Computed values

r2SCAN+rVV10 run on CO2 adsorbed on fluorinated α-Al2O3(0001), with 15.3 bridging F per nm², coverage 0.73 per nm², intact finished: deformation energy of the surface = 0.00 eV, E_def(adsorbate) = 0.00 eV, interaction energy between the deformed adsorbate and the deformed surface = -0.18 eV, E_ads,nl (nonlocal dispersion part of the adsorption energy) = -0.11 eV, change in vibrational zero-point energy (ZPE) due to adsorption = 0.01 eV, harmonic wavenumber of the highest-frequency adsorbate mode = 2411 cm^-1
r2SCAN+rVV10 run on Zr(NEtMe)4 adsorbed on Si(100)-(2×1), with one F on each dimer atom, molecular adsorption, coverage 0.42 nm⁻² (remark: partly dissociated, with a bond stretched by over 18%; at best metastable, as a reacted form is lower in r2SCAN+rVV10) finished: deformation energy of the surface = 2.36 eV, E_def(adsorbate) = 1.45 eV, interaction energy between the deformed adsorbate and the deformed surface = -5.43 eV, E_ads,nl (nonlocal dispersion part of the adsorption energy) = -0.88 eV
r2SCAN+rVV10 run on pyridine adsorbed on α-cristobalite SiO2(101) with 4.9 Si-CH3 per nm², molecular adsorption, coverage 0.61 nm⁻² finished: deformation energy of the surface = 0.01 eV, E_def(adsorbate) = 0.00 eV, interaction energy between the deformed adsorbate and the deformed surface = -0.35 eV, E_ads,nl (nonlocal dispersion part of the adsorption energy) = -0.22 eV
r2SCAN+rVV10 run on HF adsorbed on hydroxylated wurtzite ZnO(0001), with 5.6 bridging OH per nm², coverage 0.92 per nm², intact (remark: the slab has an unscreened polarization field; at best metastable, as a reacted form is lower in r2SCAN+rVV10) finished: deformation energy of the surface = 0.14 eV, E_def(adsorbate) = 0.11 eV, interaction energy between the deformed adsorbate and the deformed surface = -0.82 eV, E_ads,nl (nonlocal dispersion part of the adsorption energy) = -0.10 eV, change in vibrational zero-point energy (ZPE) due to adsorption = 0.06 eV, harmonic wavenumber of the highest-frequency adsorbate mode = 2748 cm^-1
r2SCAN+rVV10 run on MgCp2 adsorbed on TiN(111), with a full layer of O in the places of the next N, molecular adsorption, coverage 1.08 nm⁻² (remark: an idealized termination) finished: deformation energy of the surface = 0.01 eV, E_def(adsorbate) = 0.00 eV, interaction energy between the deformed adsorbate and the deformed surface = -0.56 eV, E_ads,nl (nonlocal dispersion part of the adsorption energy) = -0.40 eV
r2SCAN+rVV10 run on acetylacetone (enol) adsorbed on β-Si3N4(0001) with 6.0 NH2 and 6.0 NH per nm², molecular adsorption, coverage 0.67 nm⁻² (remark: at best metastable, as a reacted form is lower in r2SCAN+rVV10) finished: deformation energy of the surface = 0.04 eV, E_def(adsorbate) = 0.01 eV, interaction energy between the deformed adsorbate and the deformed surface = -0.59 eV, E_ads,nl (nonlocal dispersion part of the adsorption energy) = -0.31 eV
r2SCAN+rVV10 run on CF4 on amorphous InGaZnO4 with 6.9 OH/nm², molecular adsorption, coverage 0.86 nm⁻² (remark: one small patch, and a learned potential made the glass; the surface is metastable, as it has a lower form) finished: deformation energy of the surface = 0.00 eV, E_def(adsorbate) = 0.01 eV, interaction energy between the deformed adsorbate and the deformed surface = -0.36 eV, E_ads,nl (nonlocal dispersion part of the adsorption energy) = -0.21 eV, change in vibrational zero-point energy (ZPE) due to adsorption = 0.01 eV, harmonic wavenumber of the highest-frequency adsorbate mode = 1262 cm^-1
r2SCAN+rVV10 run on Ru(EtCp)2 adsorbed on bare Ti(0001), coverage 0.84 per nm², intact (remark: partly dissociated, with a bond stretched by over 18%; may include a change of the slab's magnetic state; the slab's magnetism is unchecked; the slab's magnetism is probably much exaggerated; at best metastable, as a reacted form is lower in r2SCAN+rVV10) finished: deformation energy of the surface = 0.71 eV, E_def(adsorbate) = 8.27 eV, interaction energy between the deformed adsorbate and the deformed surface = -12.86 eV, E_ads,nl (nonlocal dispersion part of the adsorption energy) = -1.08 eV
r2SCAN+rVV10 run on acetone adsorbed on a free monolayer of MoS2, molecular adsorption, coverage 0.72 nm⁻² finished: deformation energy of the surface = 0.00 eV, E_def(adsorbate) = 0.00 eV, interaction energy between the deformed adsorbate and the deformed surface = -0.35 eV, E_ads,nl (nonlocal dispersion part of the adsorption energy) = -0.24 eV
r2SCAN+rVV10 run on tBuOH adsorbed on fluorinated monoclinic HfO2(-111), with 18.3 F per nm², coverage 0.76 per nm², intact (remark: the surface is metastable, as it has a lower form; a bond of the surface opens) finished: deformation energy of the surface = 0.81 eV, E_def(adsorbate) = 0.16 eV, interaction energy between the deformed adsorbate and the deformed surface = -2.40 eV, E_ads,nl (nonlocal dispersion part of the adsorption energy) = -0.41 eV
r2SCAN+rVV10 run on adsorbed SF6 on bare Ta(110), molecular adsorption, coverage 0.81 nm⁻² (remark: at best metastable, as a reacted form is lower in r2SCAN+rVV10) finished: deformation energy of the surface = 0.00 eV, E_def(adsorbate) = 0.00 eV, interaction energy between the deformed adsorbate and the deformed surface = -0.23 eV, E_ads,nl (nonlocal dispersion part of the adsorption energy) = -0.20 eV
r2SCAN+rVV10 run on atomic Cl adsorbed on hydroxylated bixbyite Y2O3(111), with 3.1 bridging OH per nm², at an adsorbate coverage of 0.52 per square nanometre (remark: the gap nearly closes, so it's sensitive to the cell and method) finished: deformation energy of the surface = 1.19 eV, interaction energy between the deformed adsorbate and the deformed surface = -3.62 eV, E_ads,nl (nonlocal dispersion part of the adsorption energy) = -0.16 eV, change in vibrational zero-point energy (ZPE) due to adsorption = 0.02 eV, harmonic wavenumber of the highest-frequency adsorbate mode = 156 cm^-1
r2SCAN+rVV10 run on hexafluoroacetylacetone (enol) adsorbed on bare monoclinic ZrO2(-111), molecular adsorption, coverage 0.75 nm⁻² (remark: at best metastable, as a reacted form is lower in r2SCAN+rVV10) finished: deformation energy of the surface = 1.66 eV, E_def(adsorbate) = 2.43 eV, interaction energy between the deformed adsorbate and the deformed surface = -6.55 eV, E_ads,nl (nonlocal dispersion part of the adsorption energy) = -0.68 eV
r2SCAN+rVV10 run on adsorbed TiCl4 on bare Co(0001), molecular adsorption, coverage 1.19 nm⁻² finished: deformation energy of the surface = 0.34 eV, E_def(adsorbate) = 3.33 eV, interaction energy between the deformed adsorbate and the deformed surface = -6.36 eV, E_ads,nl (nonlocal dispersion part of the adsorption energy) = -0.78 eV, change in vibrational zero-point energy (ZPE) due to adsorption = 0.00 eV, harmonic wavenumber of the highest-frequency adsorbate mode = 338 cm^-1
r2SCAN+rVV10 run on atomic O adsorbed on bare WC(0001), ending in W, at an adsorbate coverage of 1.14 per square nanometre finished: deformation energy of the surface = 0.08 eV, interaction energy between the deformed adsorbate and the deformed surface = -7.83 eV, E_ads,nl (nonlocal dispersion part of the adsorption energy) = -0.12 eV, change in vibrational zero-point energy (ZPE) due to adsorption = 0.09 eV, harmonic wavenumber of the highest-frequency adsorbate mode = 573 cm^-1
r2SCAN+rVV10 run on MoF6 on NH2/OH/NH-terminated amorphous Si2N2O (1.7/3.4/3.4 groups per nm²), molecular adsorption, coverage 0.85 nm⁻² (remark: one small patch, and a learned potential made the glass; the surface is metastable, as it has a lower form) finished: deformation energy of the surface = 0.63 eV, E_def(adsorbate) = 1.03 eV, interaction energy between the deformed adsorbate and the deformed surface = -2.36 eV, E_ads,nl (nonlocal dispersion part of the adsorption energy) = -0.27 eV
r2SCAN+rVV10 run on adsorbed N2O on clean Pnma NiSi(010), with b the shortest cell edge, molecular adsorption, coverage 0.89 nm⁻² (remark: the thin slab distorts; the surface is metastable, as it has a lower form; at best metastable, as a reacted form is lower in r2SCAN+rVV10; a bond of the surface opens) finished: deformation energy of the surface = 0.62 eV, E_def(adsorbate) = 4.73 eV, interaction energy between the deformed adsorbate and the deformed surface = -7.14 eV, E_ads,nl (nonlocal dispersion part of the adsorption energy) = -0.26 eV, change in vibrational zero-point energy (ZPE) due to adsorption = -0.02 eV, harmonic wavenumber of the highest-frequency adsorbate mode = 1051 cm^-1
r2SCAN+rVV10 run on GaMe3 adsorbed on GaN(0001), with OH on three in four of the top Ga atoms and H2O on the rest, coverage 0.95 per nm², intact (remark: the slab has an unscreened polarization field; the surface is metastable, as it has a lower form; a bond of the surface opens) finished: deformation energy of the surface = 0.18 eV, E_def(adsorbate) = 0.26 eV, interaction energy between the deformed adsorbate and the deformed surface = -1.31 eV, E_ads,nl (nonlocal dispersion part of the adsorption energy) = -0.35 eV
r2SCAN+rVV10 run on SiH3(NMe2) adsorbed on bare anatase TiO2(101), molecular adsorption, coverage 0.86 nm⁻² finished: deformation energy of the surface = 0.27 eV, E_def(adsorbate) = 0.20 eV, interaction energy between the deformed adsorbate and the deformed surface = -1.64 eV, E_ads,nl (nonlocal dispersion part of the adsorption energy) = -0.40 eV
r2SCAN+rVV10 run on GaCl3 adsorbed on Ru(0001)-(2×2)-O with 0.25 ML O in hcp hollows, molecular adsorption, coverage 0.99 nm⁻² (remark: at best metastable, as a reacted form is lower in r2SCAN+rVV10) finished: deformation energy of the surface = 0.18 eV, E_def(adsorbate) = 0.59 eV, interaction energy between the deformed adsorbate and the deformed surface = -2.88 eV, E_ads,nl (nonlocal dispersion part of the adsorption energy) = -0.50 eV, change in vibrational zero-point energy (ZPE) due to adsorption = 0.02 eV, harmonic wavenumber of the highest-frequency adsorbate mode = 444 cm^-1
r2SCAN+rVV10 run on Hf(MeCp)2Me(OMe) adsorbed on bare W(110), molecular adsorption, coverage 0.67 nm⁻² (remark: partly dissociated, with a bond stretched by over 18%; at best metastable, as a reacted form is lower in r2SCAN+rVV10) finished: deformation energy of the surface = 0.32 eV, E_def(adsorbate) = 3.64 eV, interaction energy between the deformed adsorbate and the deformed surface = -6.50 eV, E_ads,nl (nonlocal dispersion part of the adsorption energy) = -1.39 eV
r2SCAN+rVV10 run on acetylacetone (enol) adsorbed on bare CoSi2(111), ending in a Si-Co-Si trilayer, molecular adsorption, coverage 0.91 nm⁻² finished: deformation energy of the surface = 0.23 eV, E_def(adsorbate) = 2.97 eV, interaction energy between the deformed adsorbate and the deformed surface = -4.45 eV, E_ads,nl (nonlocal dispersion part of the adsorption energy) = -0.57 eV
r2SCAN+rVV10 run on H adatom on clean RuO2(110), at an adsorbate coverage of 0.85 per square nanometre (remark: the slab's magnetism is unchecked; the slab's magnetism is probably much exaggerated) finished: deformation energy of the surface = 0.44 eV, interaction energy between the deformed adsorbate and the deformed surface = -3.95 eV, E_ads,nl (nonlocal dispersion part of the adsorption energy) = -0.03 eV, change in vibrational zero-point energy (ZPE) due to adsorption = 0.30 eV, harmonic wavenumber of the highest-frequency adsorbate mode = 3691 cm^-1
r2SCAN+rVV10 run on SiCl4 on clean Ta-terminated θ-TaN(0001), molecular adsorption, coverage 1.12 nm⁻² (remark: the surface is metastable, as it has a lower form; at best metastable, as a reacted form is lower in r2SCAN+rVV10) finished: deformation energy of the surface = 0.12 eV, E_def(adsorbate) = 0.04 eV, interaction energy between the deformed adsorbate and the deformed surface = -0.95 eV, E_ads,nl (nonlocal dispersion part of the adsorption energy) = -0.55 eV, change in vibrational zero-point energy (ZPE) due to adsorption = 0.01 eV, harmonic wavenumber of the highest-frequency adsorbate mode = 582 cm^-1